Computed values

Ag1 Na1 Nb2 O6 in R3, no. 146, at 2 GPa | DFT-PBEsol | theoretical minimum direct band gap: 1.937 eV